Co<sub>2</sub>NbRh in P4/mmm, No. 123, Fe-for-Rh substitution, 1-in-8 replacement by r2SCAN → ΔE<sub>sub</sub> -0.30 eV
Sc4FeZn3 in P4/mmm, (110) surface, 9.1 Å film by r2SCAN (remark: doubtful) → surface energy per unit area 1.30 J m⁻²
Cu<sub>2</sub>MgSe<sub>2</sub>, slab model of the (11-20) surface, ~8 Å thick, indexed on the ordered crystal's axes, outermost Se replaced by S by HSE12 → E<sub>vac</sub> − E<sub>VBM</sub> 5.62 eV
Zn3HgS2Se2 in C2 by r2SCAN → harmonic average of the effective mass of holes over crystal directions 0.291 m_0
zircon gadolinium vanadate, Zr-for-vanadium substitution, 25% Zr doping by LDA+U → net spin magnetic moment per cell 27 μB, max. atomic spin moment m<sub>s</sub> 6.861 μB
AlC<sub>2</sub>GeTi<sub>4</sub> in P-6m2, No. 187, Sb-for-Ge substitution, 1-in-4 replacement by PBEsol → N(E) within ~0.4 eV of E<sub>F</sub> 0.402 states/eV per atom
In3GaAs2Sb2 in C2/m, (100) surface, 6.7 Å film by r2SCAN → N(E) within ~0.2 eV of E<sub>F</sub> 0.581 states/eV per atom
AsBeNa in P6<sub>3</sub>/mmc, No. 194, Sr-for-Na substitution, 1-in-8 replacement by TASK → calculated maximum gap around the Fermi energy 1.800 eV, calculated occupied-unoccupied gap 0.000 eV
iron carbide (Fe<sub>3</sub>C) in R-3c, No. 167 by PBEsol+DMFT → max. long-lived d moment (PM state) 1.062 μB, largest instantaneous d-shell magnetic moment 2.037 μB
(101)-oriented BaPtTi surface in P4/nmm, No. 129, 11.6-Å-thick slab by MS-PBEl → N(E) within ~0.2 eV of E<sub>F</sub> 1.264 states/eV per atom
As<sub>2</sub>Au<sub>2</sub>Pd<sub>3</sub>Sn in Cm, No. 8 by rev-vdW-DF2 (remark: doubtful: it includes the strain energy of another functional's geometry) → ΔE<sub>f</sub> -0.10 eV per atom
L12 TiPt3 in Pm-3m, Y substituting for Pt, 1 in 24 by HSE06 → N(E) within ~0.4 eV of E<sub>F</sub> 0.434 states/eV per atom
tetragonal Na2SrCoO4(100) surface in I-4, #82, slab thickness = 11.4 Å by r2SCAN+rVV10 → E<sub>vac</sub> − E<sub>VBM</sub> 5.13 eV
BiO<sub>8</sub>SbSc<sub>2</sub> in Immm, No. 71 by mTASK → electron effective mass 0.37 m_0
AuBa<sub>5</sub>Pd<sub>2</sub> in Fmmm, No. 69, neutral missing Pd atom, 32 atoms/cell by r2SCAN → N(E) within ~0.4 eV of E<sub>F</sub> 0.767 states/eV per atom
WMoGeSi3 in P4/mmm by optPBE-vdW → N(E) within ~0.4 eV of E<sub>F</sub> 0.155 states/eV per atom
Fe<sub>13</sub>Ge<sub>3</sub> in Pm-3m, No. 221, Os-for-Fe substitution (site 2 of 4), 1-in-26 replacement by SCAN+rVV10 → N(E) within ~0.4 eV of E<sub>F</sub> 0.730 states/eV per atom, degree of spin polarisation around E<sub>F</sub> -36.07 %, net spin magnetic moment per cell 63 μB, max. atomic spin moment m<sub>s</sub> 2.756 μB
CaAl2SiO6 in Cc, Sb substituting for Si, 1 in 4 by r2SCAN0 → calculated occupied-unoccupied gap 2.943 eV, net spin magnetic moment per cell 1 μB, max. atomic spin moment m<sub>s</sub> 0.360 μB
GeLa<sub>8</sub>P<sub>3</sub>Te<sub>4</sub> in R-3m, No. 166, I-for-Te substitution (site 1 of 2), 1-in-8 replacement by HSE06 → N(E) within ~0.4 eV of E<sub>F</sub> 0.322 states/eV per atom
Bi<sub>4</sub>CaTi<sub>3</sub> in Fmmm, No. 69, W-for-Ca substitution, 1-in-4 replacement by r2SCAN → N(E) within ~0.4 eV of E<sub>F</sub> 0.507 states/eV per atom
Nb3ReSe8, Bi substituting for Nb (site 3 of 3) in a sheet, 1 in 9 by MACE-MPA-0 (machine-learned potential) → ΔE<sub>sub</sub> 2.61 eV
TiRhAs in P31m, Mn substituting for Ti, 1 in 9 by HSE06 → ΔE<sub>sub</sub> 1.37 eV
MoN<sub>3</sub>Ta<sub>2</sub> in P-6m2, No. 187, As-for-N substitution (next to 6 Ta), 1-in-12 replacement by vdW-DF-C09 → N(E) within ~0.4 eV of E<sub>F</sub> 0.335 states/eV per atom
Mg<sub>4</sub>Pd<sub>3</sub>Pt<sub>5</sub>Zr<sub>4</sub> in Cm, No. 8 by r2SCAN → average volume per atom 17.8 Å³ per atom